Simulation summary

| Crystal | Symmetry | System | Functional | Remark | Result |
|---|---|---|---|---|---|
| Sr2Sc2O5 | No. 123 | - | DFT-r2SCAN | - | calculated E_g^dir 2.428 eV |
| Li4H16Sb3PC4O12 | No. 1 | - | rVV10 | doubtful: the cell isn't fully relaxed | calculated E_g^dir 2.970 eV |
| AuCuS | Cmcm | - | DFT-HSE06 | - | calculated E_g^dir 1.288 eV |
| RhSnTe | No. 14 | - | sX-LDA | - | calculated E_g^dir 0.339 eV; median energy of optical excitations 2.069 eV |
| ordered SrAgP0.5Sb0.5 | No. 187 | - | DFT-HSE06 | doubtful | calculated E_g^dir 0.282 eV |
| Cu2ScInO4 | No. 166 | - | CAM-B3LYP | - | calculated E_g^dir 6.055 eV |
| ZrPbTe4 | No. 36 | pressurized to 1.5 GPa | DFT-HSE06 | - | calculated E_g^dir 0.489 eV |
| ScSb3Se6 | R-3m | - | DFT-HSE06 | - | calculated E_g^dir 0.377 eV |